First-principles data

The (10$\bar{1}$0) surface of Rh$_2$In$_2$Sn (space group P$\bar{3}$m1) (film 7.7 angstroms in thickness) was studied in PET-OMAD-S (machine-learned potential), where its surface energy per unit area equals 1.50 J/m².

Within PET-OMat-S (machine-learned potential), the (10$\bar{1}$0) surface of FeCoSi (space group P$\bar{6}$2m) (film 10.1 angstroms in thickness) is found to have a surface energy per unit area of 2.39 J/m².

Within r2SCAN, the (10$\bar{1}$0) surface of Hf$_2$Co$_3$Ge (space group P6$_3$/mmc) (film 12.9 angstroms in thickness) is found to have a surface energy per unit area of 2.64 J/m².

The (110) surface of V$_5$Mo$_3$ (space group P4/mmm) (film 6.4 angstroms in thickness) was studied in HISS (remark: doubtful: it includes the strain energy of another functional's geometry), where its surface energy per unit area equals 3.11 J/m².

The (10$\bar{1}$0) surface of TaWN (space group P31m) (film 9.0 angstroms in thickness) was studied in r2SCAN+D3(BJ)-ATM, where its surface energy per unit area equals 2.93 J/m².

Within r2SCAN, the (100) surface of AgCuIn$_2$Se$_4$ (space group I$\bar{4}$2m) (film 5.9 angstroms in thickness) is found to have a surface energy per unit area of 0.79 J/m².

The (001) surface of TiNb (space group P4/nmm) (film 19.3 angstroms in thickness) was studied in r2SCAN, where its surface energy per unit area equals 1.64 J/m².

The (10$\bar{1}$0) surface of In$_2$Sn$_7$ (space group P$\bar{3}$1m) (film 19.7 angstroms in thickness) was studied in HSEsol (remark: doubtful: it includes the strain energy of another functional's geometry), where its surface energy per unit area equals 0.49 J/m².

The (010) surface of BaPtAuBiSb (space group P2$_1$/m) (film 7.2 angstroms in thickness) was studied in r2SCAN, where its surface energy per unit area equals 0.64 J/m².

Within r2SCAN, the (010) surface of Cd3ZnS3Se (space group Cm) (4.1 Å film) is found to have a surface energy per unit area of 0.34 J/m².

Within r2SCAN, the (100) surface of Ag$_5$Cu$_3$ (space group I4mm) (film 7.9 angstroms in thickness) is found to have a surface energy per unit area of 1.15 J/m².

The (110) surface of Ta$_5$Mo$_4$Co (space group P4/mmm) (film 9.0 angstroms in thickness) was studied in HSE06 (remark: doubtful: it includes the strain energy of another functional's geometry), where its surface energy per unit area equals 2.85 J/m².

The (11$\bar{2}$0) surface of KIrS$_2$ (space group R3m) (film 12.9 angstroms in thickness) was studied in r2SCAN+SOC (remark: doubtful: it includes the strain energy of another functional's geometry), where its surface energy per unit area equals 0.92 J/m².

The (11$\bar{2}$0) surface of Ca$_4$La (space group R$\bar{3}$m) (film 5.7 angstroms in thickness) was studied in r2SCAN+SOC (remark: doubtful: it includes the strain energy of another functional's geometry), where its surface energy per unit area equals 0.61 J/m².

The (010) surface of CsTlF$_2$ (space group C2/m) (film 8.3 angstroms in thickness) was studied in LDA (remark: doubtful: it includes the strain energy of another functional's geometry), where its surface energy per unit area equals 0.20 J/m².

Within PBEsol, the (11$\bar{2}$0) surface of Y$_2$SnN (space group R$\bar{3}$m) (film 5.2 angstroms in thickness) is found to have a surface energy per unit area of 1.41 J/m².

The (100) surface of orthorhombic YNiO$_3$ perovskite (film 5.5 angstroms in thickness) was studied in PBEsol, where its surface energy per unit area equals 1.33 J/m².

Within LDA, the (010) surface of MoSi3C4 (space group Cm) (4.6 Å film) (remark: doubtful: it includes the strain energy of another functional's geometry) is found to have a surface energy per unit area of 2.48 J/m².

Within PET-OMat-S (machine-learned potential), the (110) surface of V4Mo5 (space group I4/mmm) (19.4 Å film) is found to have a surface energy per unit area of 2.67 J/m².

The (100) surface of VPd (space group Pnma) (film 13.8 angstroms in thickness) was studied in PBEsol (remark: doubtful), where its surface energy per unit area equals 2.19 J/m².

The (100) surface of BaCaLa (space group P4/nmm) (9.8 Å film) was studied in PBEsol, where its surface energy per unit area equals 0.58 J/m².

The (010) surface of Mg$_2$ZnO$_3$ (space group Cmmm) (film 19.1 angstroms in thickness) was studied in HSE06, where its surface energy per unit area equals 0.83 J/m².

The (11$\bar{2}$0) surface of Li$_2$NbVSe$_4$ (space group P$\bar{6}$m2) (film 8.6 angstroms in thickness) was studied in PBEsol (remark: doubtful), where its surface energy per unit area equals 1.23 J/m².

The (11$\bar{2}$0) surface of KTaO$_3$ (space group R$\bar{3}$) (film 5.4 angstroms in thickness) was studied in HISS (remark: doubtful: it includes the strain energy of another functional's geometry), where its surface energy per unit area equals 0.52 J/m².

Within HSEsol, the (110) surface of Sc$_2$NiAl (space group P4/mmm) (film 11.3 angstroms in thickness) (remark: doubtful: it includes the strain energy of another functional's geometry) is found to have a surface energy per unit area of 1.56 J/m².

The (110) surface of NaTaN$_2$ (space group I$\bar{4}$2d) (film 7.5 angstroms in thickness) was studied in r2SCAN+D3(BJ)-ATM, where its surface energy per unit area equals 2.14 J/m².

The (001) surface of MgV$_4$S$_8$ (space group F$\bar{4}$3m) (film 14.6 angstroms in thickness) was studied in HISS (remark: doubtful: it includes the strain energy of another functional's geometry), where its surface energy per unit area equals 0.06 J/m².

The (010) surface of AgCd$_2$GaSe$_4$ (space group Cm) (film 8.4 angstroms in thickness) was studied in HSE06, where its surface energy per unit area equals 0.21 J/m².

The (010) surface of Pd$_5$Al$_6$ (space group C2/m) (film 12.6 angstroms in thickness) was studied in PET-MAD-S 1.6 (machine-learned potential), where its surface energy per unit area equals 1.33 J/m².

Within PBEsol, the (001) surface of Sr$_2$AlO$_4$ (space group I4/mmm) (film 18.7 angstroms in thickness) is found to have a surface energy per unit area of 0.64 J/m².

Within r2SCAN, the (10$\bar{1}$1) surface of Pd$_2$CuIn$_4$ (space group R$\bar{3}$m) (film 10.9 angstroms in thickness) is found to have a surface energy per unit area of 0.75 J/m².

The (001) surface of Ba2HfO4 (space group I4/mmm) (6.7 Å film) was studied in PBEsol, where its surface energy per unit area equals 0.57 J/m².